Computed values

[r²SCAN on HSE06 geometries] bixbyite In2O3 (space group No. 206), Hf replacing In complexed with Zn replacing In, charge +1, spin 1/2, on the In site with 6 O at a mean 2.19 Å and the In site with 6 O at a mean 2.19 Å, about C1 symmetry, nucleus: In with 6 O at 2.12 to 2.26 Å, 2.26 Å from the atom with the most spin (remark: a lower, rearranged state exists; the isotropic part lacks core polarization): ¹¹⁵In isotropic hyperfine constant = -74.4 MHz, axial component of the ¹¹⁵In hyperfine tensor, (A∥ − a_iso)/2 = -0.56 MHz
[hybrid DFT (HSE06)] zinc-blende InP (space group F-43m), Au on In's site, charge +1, spin 3/2, about Td symmetry, nucleus: In with 4 P at 2.55 to 2.59 Å, 4.14 Å from the atom with the most spin, mean of 12 alike (remark: the ground state is unsure; the isotropic part lacks core polarization): ¹¹⁵In isotropic hyperfine constant = -20.1 MHz, axial component of the ¹¹⁵In hyperfine tensor, (A∥ − a_iso)/2 = 3.08 MHz